PET-MAD-S 1.6 (machine-learned potential) gives Al2Nb3 (space group P4/mbm, tetragonal) a ΔE_f of -0.32 eV per atom.

DFT (PBEsol) predicts that GaPb2AgS4 (space group Pmn21, orthorhombic) has a ΔE_f of -0.44 eV per atom.

r2SCAN+rVV10 gives Pd3Ti3Ge2Si (space group Imm2, orthorhombic) (remark: doubtful: it includes the strain energy of another functional's geometry) a ΔE_f of -0.69 eV per atom.

hybrid DFT (HSE06) gives Ta4Cr2C3 (space group P3m1) a ΔE_f of -0.22 eV per atom.

DFT (PBEsol) gives MgB2GeN4 (space group I-42m, tetragonal) a ΔE_f of -0.58 eV per atom.

hybrid DFT (HSE06) predicts that Nb3TiC4 (space group Pmm2, orthorhombic) has a ΔE_f of -0.35 eV per atom.

rev-vdW-DF2 predicts that Mo4SSe6Te (space group Cm, monoclinic) has a ΔE_f of -0.66 eV per atom.

MACE-MPA-0 (machine-learned potential) gives Ta2BiNaO6 (space group Fm-3m, cubic) a ΔE_f of -2.33 eV per atom.

HSE06+D3(BJ) gives GaAlAu2S4 (space group I222, orthorhombic) (remark: doubtful: it includes the strain energy of another functional's geometry) a ΔE_f of -0.70 eV per atom.

rev-vdW-DF2 gives NaNCO (space group Pm, monoclinic) a ΔE_f of -0.26 eV per atom.

DFT (PBEsol) gives GaPt4Y4 (space group C2/m, monoclinic) a ΔE_f of -1.13 eV per atom.

DFT-LDA gives HfTiNbPb (space group P4mm) a ΔE_f of -0.13 eV per atom.

PET-OMat-S (machine-learned potential) gives SnCo6Hf (space group P4/mmm, tetragonal) a ΔE_f of -0.05 eV per atom.

OFR2 gives PtTi2Hf (space group Ama2, orthorhombic) (remark: doubtful: it includes the strain energy of another functional's geometry) a ΔE_f of -0.61 eV per atom.

SG4 gives Sn2ZnCdRb4 (space group C2/m, monoclinic) a ΔE_f of -0.13 eV per atom.

hybrid DFT (HSE06) predicts that BaAgOH (space group P4/nmm, tetragonal) (remark: doubtful: it includes the strain energy of another functional's geometry) has a ΔE_f of -1.14 eV per atom.